Relaxed structures from a DFT study of the gas-phase abstraction Ir(EtCp)(CO)2 + O → Ir(cyclo[C(CH2CH2)CHCHCHCH])(CO)2 + OH

They can include metastable forms and fragments. Learned potentials proposed many of the starting structures.

The reactants' complex (9 C, 9 H, 1 Ir and 3 O atoms, triplet), relaxed in ωB97X-D3(BJ):
22
pbc="F F F"
Ir 0.768 -0.35 -1.17
C -1.954 1.592 1.019
H -3.014 1.793 1.238
H -1.773 1.849 -0.036
H -1.353 2.26 1.656
C -1.629 0.123 1.268
H -2.285 -0.509 0.652
H -1.821 -0.134 2.325
C -0.207 -0.25 0.961
C 0.917 0.628 0.84
H 0.891 1.708 0.98
C 2.121 -0.159 0.667
H 3.137 0.228 0.604
C 1.727 -1.507 0.554
H 2.384 -2.359 0.385
C 0.284 -1.558 0.673
H -0.322 -2.463 0.648
C 1.077 1.069 -2.36
O 1.275 1.947 -3.065
C 0.664 -1.56 -2.61
O 0.618 -2.314 -3.467
O -1.508 -0.035 -1.762
